We ran r²SCAN on a Zn atom (bonded to 4 O; 3.42 Å from the defect) at an O vacancy holding one H (charge -1; as H on metal; the missing O was bonded to 1 In and 2 Ga; nearest metals Ga at 1.6 Å, In at 2.1 Å, Ga at 2.5 Å, Zn at 3.4 Å and In at 3.5 Å) in low-density amorphous InGaZnO<sub>4</sub> (5.53 g/cm³) (remark: not checked against measurements; a learned potential made the glass; metals trap two of the electrons, and in HSE06 such forms are almost never as stable as charge +1; includes a lasting rearrangement of the glass; without the cell's charged background, about 0.2 eV higher per unit of positive charge; with the core hole its sign may differ) and found that its initial-state Zn 1s core-level binding energy shift relative to the Zn average in the defect-free film is -0.07 eV and its initial-state chemical shift of the Zn 1s XPS binding energy from the same atom's defect-free value is -0.03 eV. We ran r²SCAN on a Zn atom (bonded to 4 O; 3.95 Å from the defect) at an O vacancy holding one H (charge +1; as H on metal; the missing O was bonded to 3 In and 1 Zn; nearest metals In at 2.0 Å, In at 2.3 Å, In at 2.5 Å, Zn at 2.6 Å and Zn at 2.6 Å) in non-crystalline In-Zn oxide of metal composition In:Zn = 1:1 (remark: not checked against measurements; a learned potential made the glass; without the cell's charged background, about 0.2 eV higher per unit of positive charge; with the core hole its sign may differ) and found that its initial-state Zn 1s core-level binding energy shift relative to the Zn average in the defect-free film is -0.21 eV and its initial-state chemical shift of the Zn 1s XPS binding energy from the same atom's defect-free value is -0.11 eV. When a Zn atom (bonded to 5 O; 3.47 Å from the defect) at an O vacancy (charge 0; the missing O was bonded to 3 Ga; nearest metals Ga at 1.5 Å, Ga at 1.7 Å, Ga at 2.3 Å, Ga at 3.1 Å and Zn at 3.1 Å) in amorphous In-Ga-Zn-O (In:Ga:Zn = 1:4:1) is calculated with r²SCAN (remark: not checked against measurements; a learned potential made the glass; with the core hole its sign may differ), the initial-state Zn 1s core-level binding energy shift relative to the Zn average in the defect-free film is -0.04 eV and the initial-state chemical shift of the Zn 1s XPS binding energy from the same atom's defect-free value is -0.11 eV. We ran r²SCAN on a Zn atom (bonded to 5 O; 2.21 Å from the defect) at an O vacancy (charge +2; the missing O was bonded to 2 In and 2 Zn; nearest metals Zn at 2.2 Å, In at 2.4 Å, In at 2.5 Å, Zn at 2.7 Å and Ga at 3.4 Å) in amorphous In-Ga-Zn-O (In:Ga:Zn = 3:1:1) (remark: not checked against measurements; a learned potential made the glass; without the cell's charged background, about 0.2 eV higher per unit of positive charge; with the core hole its sign may differ) and found that its initial-state Zn 1s core-level binding energy shift relative to the Zn average in the defect-free film is 0.53 eV and its initial-state chemical shift of the Zn 1s XPS binding energy from the same atom's defect-free value is 0.32 eV. When a Zn atom (bonded to 4 O; 2.68 Å from the defect) at interstitial H (charge -1; as a hydroxyl; nearest metals Ga at 2.5 Å, Zn at 2.7 Å, In at 2.7 Å, Zn at 3.1 Å and In at 3.2 Å) in amorphous In-Ga-Zn-O (In:Ga:Zn = 4:1:1) is calculated with r²SCAN (remark: not checked against measurements; a learned potential made the glass; it may ionize in a larger cell; metals trap two of the electrons, and in HSE06 such forms are almost never as stable as charge +1; without the cell's charged background, about 0.2 eV higher per unit of positive charge; with the core hole its sign may differ), the initial-state Zn 1s core-level binding energy shift relative to the Zn average in the defect-free film is 0.19 eV and the initial-state chemical shift of the Zn 1s XPS binding energy from the same atom's defect-free value is 0.36 eV. When a Zn atom (bonded to 4 O; 2.44 Å from the defect) at interstitial H (charge -1; as a hydroxyl; nearest metals Zn at 2.2 Å, Zn at 2.4 Å, Zn at 2.4 Å, Zn at 2.4 Å and Zn at 2.4 Å) in non-crystalline In-Zn oxide of metal composition In:Zn = 1:3 is calculated with r²SCAN (remark: not checked against measurements; a learned potential made the glass; it may ionize in a larger cell; metals trap two of the electrons, and in HSE06 such forms are almost never as stable as charge +1; without the cell's charged background, about 0.2 eV higher per unit of positive charge; with the core hole its sign may differ), the initial-state Zn 1s core-level binding energy shift relative to the Zn average in the defect-free film is 0.58 eV and the initial-state chemical shift of the Zn 1s XPS binding energy from the same atom's defect-free value is 0.22 eV. We ran r²SCAN on a Zn atom (bonded to 4 O; to 5 O without the defect; 3.47 Å from the defect) at an O vacancy (charge 0; the missing O was bonded to 4 Zn; nearest metals Zn at 1.5 Å, Zn at 1.8 Å, Zn at 1.9 Å, Zn at 2.8 Å and Zn at 3.3 Å) in amorphous In-Ga-Zn-O (In:Ga:Zn = 1:1:4) (remark: not checked against measurements; a learned potential made the glass; with the core hole its sign may differ) and found that its initial-state Zn 1s core-level binding energy shift relative to the Zn average in the defect-free film is 0.45 eV and its initial-state chemical shift of the Zn 1s XPS binding energy from the same atom's defect-free value is 0.18 eV. When a Zn atom (bonded to 4 O; 3.92 Å from the defect) at an O vacancy (charge +2; the missing O was bonded to 2 In and 2 Zn; nearest metals In at 2.0 Å, Zn at 2.4 Å, In at 2.5 Å, Zn at 3.2 Å and Zn at 3.3 Å) in amorphous In-Ga-Zn-O (In:Ga:Zn = 1:1:2) is calculated with r²SCAN (remark: not checked against measurements; a learned potential made the glass; includes a lasting rearrangement of the glass; without the cell's charged background, about 0.2 eV higher per unit of positive charge; with the core hole its sign may differ), the initial-state Zn 1s core-level binding energy shift relative to the Zn average in the defect-free film is 0.21 eV and the initial-state chemical shift of the Zn 1s XPS binding energy from the same atom's defect-free value is 0.20 eV. When a Zn atom (bonded to 4 O; 2.63 Å from the defect) at an O vacancy holding two H (charge 0; as two H on metals; the missing O was bonded to 3 In and 1 Zn; nearest metals In at 1.9 Å, In at 2.5 Å, In at 2.5 Å, Zn at 2.6 Å and In at 3.6 Å) in amorphous In-Ga-Zn-O (In:Ga:Zn = 5:1:3) is calculated with r²SCAN (remark: not checked against measurements; a learned potential made the glass; with the core hole its sign may differ), the initial-state Zn 1s core-level binding energy shift relative to the Zn average in the defect-free film is -0.01 eV and the initial-state chemical shift of the Zn 1s XPS binding energy from the same atom's defect-free value is 0.06 eV. We ran r²SCAN on a Zn atom (bonded to 4 O; 2.81 Å from the defect) at interstitial H (charge +1; as a hydroxyl; nearest metals Zn at 2.5 Å, Zn at 2.7 Å, Zn at 2.8 Å, Ga at 2.8 Å and Ga at 3.1 Å) in non-crystalline Ga-Zn oxide of metal composition Ga:Zn = 1:2 (remark: not checked against measurements; a learned potential made the glass; includes a lasting rearrangement of the glass; without the cell's charged background, about 0.2 eV higher per unit of positive charge; with the core hole its sign may differ) and found that its initial-state Zn 1s core-level binding energy shift relative to the Zn average in the defect-free film is -0.03 eV and its initial-state chemical shift of the Zn 1s XPS binding energy from the same atom's defect-free value is -0.10 eV. When a Zn atom (bonded to 3 O; 3.23 Å from the defect) at an O vacancy (charge 0; the missing O was bonded to 1 In, 1 Ga and 1 Zn; nearest metals Ga at 1.5 Å, Zn at 1.7 Å, In at 2.4 Å, Zn at 3.2 Å and In at 3.7 Å) in amorphous In-Ga-Zn-O (In:Ga:Zn = 5:1:6) is calculated with r²SCAN (remark: not checked against measurements; a learned potential made the glass; with the core hole its sign may differ), the initial-state Zn 1s core-level binding energy shift relative to the Zn average in the defect-free film is 0.52 eV and the initial-state chemical shift of the Zn 1s XPS binding energy from the same atom's defect-free value is -0.09 eV. When a Zn atom (bonded to 5 O; 2.45 Å from the defect) at interstitial H (charge +1; as a hydroxyl; nearest metals Zn at 2.5 Å, Zn at 2.5 Å, Zn at 2.5 Å, In at 2.6 Å and Zn at 3.1 Å) in amorphous In-Ga-Zn oxide (In:Ga:Zn = 1:3:6) is calculated with r²SCAN (remark: not checked against measurements; a learned potential made the glass; without the cell's charged background, about 0.2 eV higher per unit of positive charge; with the core hole its sign may differ), the initial-state Zn 1s core-level binding energy shift relative to the Zn average in the defect-free film is -0.05 eV and the initial-state chemical shift of the Zn 1s XPS binding energy from the same atom's defect-free value is 0.03 eV. When a Zn atom (bonded to 3 O; to 4 O without the defect; 2.76 Å from the defect) at an O vacancy holding two H (charge +2; as one H on metal and a hydroxyl; the missing O was bonded to 4 Zn; nearest metals Zn at 2.1 Å, Zn at 2.2 Å, Zn at 2.3 Å, Zn at 2.8 Å and Zn at 3.7 Å) in non-crystalline Ga-Zn oxide of metal composition Ga:Zn = 1:5 is calculated with r²SCAN (remark: not checked against measurements; a learned potential made the glass; without the cell's charged background, about 0.2 eV higher per unit of positive charge; with the core hole its sign may differ), the initial-state Zn 1s core-level binding energy shift relative to the Zn average in the defect-free film is 0.87 eV and the initial-state chemical shift of the Zn 1s XPS binding energy from the same atom's defect-free value is 0.64 eV. We ran r²SCAN on a Zn atom (bonded to 4 O; 3.78 Å from the defect) at interstitial H (charge +1; as a hydroxyl; nearest metals Zn at 2.5 Å, In at 2.7 Å, Ga at 2.8 Å, Ga at 3.0 Å and In at 3.1 Å) in amorphous In-Ga-Zn-O (In:Ga:Zn = 3:1:2) (remark: not checked against measurements; a learned potential made the glass; the structure isn't a minimum in HSE06; without the cell's charged background, about 0.2 eV higher per unit of positive charge; with the core hole its sign may differ) and found that its initial-state Zn 1s core-level binding energy shift relative to the Zn average in the defect-free film is -0.24 eV and its initial-state chemical shift of the Zn 1s XPS binding energy from the same atom's defect-free value is 0.02 eV. We ran r²SCAN on a Zn atom (bonded to 4 O; to 3 O without the defect; 3.50 Å from the defect) at an O vacancy (charge +2; the missing O was bonded to 2 Ga and 1 Zn; nearest metals Ga at 1.9 Å, Ga at 2.0 Å, Zn at 2.2 Å, Zn at 3.1 Å and Ga at 3.2 Å) in non-crystalline Ga-Zn oxide of metal composition Ga:Zn = 1:1 (remark: not checked against measurements; a learned potential made the glass; without the cell's charged background, about 0.2 eV higher per unit of positive charge; with the core hole its sign may differ) and found that its initial-state Zn 1s core-level binding energy shift relative to the Zn average in the defect-free film is 0.83 eV and its initial-state chemical shift of the Zn 1s XPS binding energy from the same atom's defect-free value is 0.13 eV. We ran r²SCAN on a Zn atom (bonded to 4 O; 2.68 Å from the defect) at interstitial H (charge +1; as a hydroxyl; nearest metals Zn at 2.7 Å, In at 2.7 Å, In at 2.9 Å, Zn at 3.0 Å and In at 3.2 Å) in amorphous In-Zn oxide (In:Zn = 2:1) (remark: not checked against measurements; a learned potential made the glass; without the cell's charged background, about 0.2 eV higher per unit of positive charge; with the core hole its sign may differ) and found that its initial-state Zn 1s core-level binding energy shift relative to the Zn average in the defect-free film is 0.22 eV and its initial-state chemical shift of the Zn 1s XPS binding energy from the same atom's defect-free value is 0.05 eV. When a Zn atom (bonded to 5 O; 2.48 Å from the defect) at interstitial H (charge -1; as a hydroxyl; nearest metals Zn at 2.5 Å, Zn at 2.6 Å, Ga at 2.7 Å, In at 2.8 Å and Ga at 3.0 Å) in amorphous In-Ga-Zn-O (In:Ga:Zn = 2:1:1) is calculated with r²SCAN (remark: not checked against measurements; a learned potential made the glass; the structure isn't a minimum in HSE06; metals trap two of the electrons, and in HSE06 such forms are almost never as stable as charge +1; includes a lasting rearrangement of the glass; without the cell's charged background, about 0.2 eV higher per unit of positive charge; with the core hole its sign may differ), the initial-state Zn 1s core-level binding energy shift relative to the Zn average in the defect-free film is -0.27 eV and the initial-state chemical shift of the Zn 1s XPS binding energy from the same atom's defect-free value is 0.03 eV. When a Zn atom (bonded to 5 O; 3.14 Å from the defect) at interstitial H (charge -1; as a hydroxyl; nearest metals Zn at 2.5 Å, In at 2.7 Å, Ga at 2.7 Å, Ga at 2.9 Å and Ga at 3.0 Å) in amorphous In-Ga-Zn-O (In:Ga:Zn = 2:1:2) is calculated with r²SCAN (remark: not checked against measurements; a learned potential made the glass; it may ionize in a larger cell; metals trap two of the electrons, and in HSE06 such forms are almost never as stable as charge +1; includes a lasting rearrangement of the glass; without the cell's charged background, about 0.2 eV higher per unit of positive charge; with the core hole its sign may differ), the initial-state Zn 1s core-level binding energy shift relative to the Zn average in the defect-free film is 0.40 eV and the initial-state chemical shift of the Zn 1s XPS binding energy from the same atom's defect-free value is 0.09 eV. We ran r²SCAN on a Zn atom (bonded to 4 O; 3.90 Å from the defect) at an O vacancy holding one H (charge -1; as H on metal; the missing O was bonded to 2 In, 1 Ga and 1 Zn; nearest metals In at 2.1 Å, Zn at 2.1 Å, Ga at 2.1 Å, In at 2.2 Å and Zn at 3.3 Å) in amorphous In-Ga-Zn-O (In:Ga:Zn = 2:1:3) (remark: not checked against measurements; a learned potential made the glass; metals trap two of the electrons, and in HSE06 such forms are almost never as stable as charge +1; includes a lasting rearrangement of the glass; without the cell's charged background, about 0.2 eV higher per unit of positive charge; with the core hole its sign may differ) and found that its initial-state Zn 1s core-level binding energy shift relative to the Zn average in the defect-free film is 0.38 eV and its initial-state chemical shift of the Zn 1s XPS binding energy from the same atom's defect-free value is -0.01 eV. We ran r²SCAN on a Zn atom (bonded to 5 O; 3.56 Å from the defect) at an O vacancy (charge 0; the missing O was bonded to 1 In, 2 Ga and 1 Zn; nearest metals Ga at 1.6 Å, In at 1.7 Å, Ga at 2.1 Å, Zn at 2.5 Å and Zn at 3.6 Å) in amorphous In-Ga-Zn-O (In:Ga:Zn = 1:2:1) (remark: not checked against measurements; a learned potential made the glass; with the core hole its sign may differ) and found that its initial-state Zn 1s core-level binding energy shift relative to the Zn average in the defect-free film is -0.15 eV and its initial-state chemical shift of the Zn 1s XPS binding energy from the same atom's defect-free value is -0.02 eV. When a Zn atom (bonded to 5 O; 2.43 Å from the defect) at interstitial H (charge +1; as a hydroxyl; nearest metals Ga at 2.4 Å, Zn at 2.4 Å, Ga at 2.6 Å, Ga at 3.1 Å and Ga at 3.2 Å) in non-crystalline Ga-Zn oxide of metal composition Ga:Zn = 5:1 is calculated with r²SCAN (remark: not checked against measurements; a learned potential made the glass; without the cell's charged background, about 0.2 eV higher per unit of positive charge; with the core hole its sign may differ), the initial-state Zn 1s core-level binding energy shift relative to the Zn average in the defect-free film is 0.06 eV and the initial-state chemical shift of the Zn 1s XPS binding energy from the same atom's defect-free value is 0.51 eV. We ran r²SCAN on a Zn atom (bonded to 5 O; to 4 O without the defect; 3.64 Å from the defect) at interstitial H (charge -1; as H on metal; nearest metals In at 1.7 Å, In at 2.1 Å, Zn at 2.9 Å, Ga at 3.0 Å and In at 3.1 Å) in amorphous In-Ga-Zn-O (In:Ga:Zn = 4:2:3) (remark: not checked against measurements; a learned potential made the glass; usually not the lowest form at this charge; without the cell's charged background, about 0.2 eV higher per unit of positive charge; with the core hole its sign may differ) and found that its initial-state Zn 1s core-level binding energy shift relative to the Zn average in the defect-free film is -0.09 eV and its initial-state chemical shift of the Zn 1s XPS binding energy from the same atom's defect-free value is -0.41 eV.